{"compound": "HgZn₂S₃", "space_group": "Fdd2, no. 43", "method": "r2SCAN", "net magnetization [Bohr magnetons per atom]": 0.00}
{"compound": "Gd₂C", "space_group": "R3̄m, no. 166", "method": "r2SCAN+rVV10", "volume per atom [Å³ per atom]": 23.2}
{"compound": "Zn₅Te₄S", "space_group": "Imm2, no. 44", "method": "r2SCAN+rVV10", "Wulff shape flatness": 1.01}
{"compound": "lautite (CuAsS)", "system": "neutral Cu vacancy", "method": "r2SCAN", "change in net spin moment caused by a single vacancy [μ_B]": 0.00}
{"compound": "Pt2CuSn", "space_group": "P4/mmm", "method": "r2SCAN", "computed energy gap [eV]": 0.00}
{"compound": "La₅Ge₂C₂(101)", "space_group": "Pnma, no. 62", "method": "r2SCAN+rVV10", "workfunction [eV]": 2.87}
{"compound": "La₂CoGaO₆", "space_group": "R3̄, no. 148", "method": "r2SCAN+rVV10", "energy separation to the next conduction band at the CBM [eV]": 1.39, "minimum energy spacing between the highest and second-highest valence bands near the band edge [eV]": 0.07, "smallest principal effective mass of holes [mₑ]": 3.75, "largest principal effective mass of holes [mₑ]": 5.06, "absolute VBM offset between spin channels [eV]": 0.00, "VB1–VB2 splitting at the VBM [eV]": 0.19}
{"compound": "BaSBr", "space_group": "P2₁/c, no. 14", "method": "r2SCAN", "D_calc [g cm⁻³]": 4.12, "signed distance to the hull of all other phases (positive above) [meV atom⁻¹]": 94, "cohesive energy per atom [eV per atom]": 4.12}
{"compound": "LaCuSi", "space_group": "P6₃/mmc, no. 194", "system": "elements: metals", "method": "PBEsol", "minimum site-exchange energy of two unlike atoms [eV]": 0.58}
{"compound": "Sc₄GeTe₄", "space_group": "C2/m, no. 12", "system": "neutral Te vacancy, Te-rich conditions", "method": "r2SCAN+rVV10", "ΔEf [eV]": 3.14}
{"compound": "Mg₃NiGa₃(001)", "space_group": "C2/m, no. 12", "system": "non-spin-polarized", "method": "r2SCAN", "surface energy per unit area [J m-2]": 0.89}
{"compound": "Bi₃WO₇", "space_group": "C2, no. 5", "method": "r2SCAN+rVV10", "electron density-of-states effective mass [mₑ]": 1.41, "m*_DOS,h [mₑ]": 2.78, "minimum interband spacing to the next-higher band over near-edge electron states [eV]": 0.03, "smallest principal value of the conduction-band effective mass tensor [mₑ]": 0.97, "m*e along the heaviest axis [mₑ]": 2.31, "splitting between the spin-up and spin-down conduction band minima [eV]": 0.00}